r²SCAN+rVV10 run on K4Pu3Se8Th [R-3m] finished: electrons per atom (filled shells, Pu 5f) = 5.5, band centre from the Fermi level (filled shells, Pu 5f) = -0.99 eV, electrons per atom (filled shells, Se 4p) = 4.7, band centre from the Fermi level (filled shells, Se 4p) = -3.53 eV
r2SCAN run on AcHgO3Rb [P21/m] finished: calculated least direct gap = 2.99 eV, calculated band gap with spin-orbit coupling = 2.70 eV
r2SCAN run on Au2In3Sr [C2/m] finished: states at Fermi level with spin-orbit coupling = 0.39 per eV per atom
r²SCAN+rVV10 run on C16H11N3 [P-1] finished: electrons per atom (filled shells, C 2p) = 2.8, band centre from the valence band top (filled shells, C 2p) = -4.66 eV, electrons per atom (filled shells, H 1s) = 0.7, band centre from the valence band top (filled shells, H 1s) = -5.78 eV, electrons per atom (filled shells, N 2p) = 3.3, band centre from the valence band top (filled shells, N 2p) = -3.89 eV